Calculated properties

formula, case, functional, remark, log10 of the uptake rate on Cu(111) over that on SiOCH (150 °C), log10 of the uptake rate on Cu(111) over that on SiOCH (250 °C), log10 of the uptake rate on Cu(111) over that on SiOCH (350 °C)
pristine Cu(111) against a methylated amorphous SiO2 model of SiOCH bearing 2.8 Si-CH3 and 1.4 OH groups per nm², "initial uptake of (diisopropylamino)silane with no inhibitor, precursor at 10 Pa", transition-state theory on rev-vdW-DF2//r²SCAN+rVV10 (no better than guessing on published processes), "this method missed its lab check on sticking probabilities; first steps on ideal surfaces, not a film's selectivity; one patch of a glass that a learned potential made; the slab may have a lower form; this approach missed its lab check on selectivity; uptake on Cu(111) may be too high", 3.7, 4.3, 4.7